Simulation summary

When trigonal Cs2AuScCl6 (P-3m1, #164) is calculated with PBE+U, the volume is 31.7 Å³ per atom.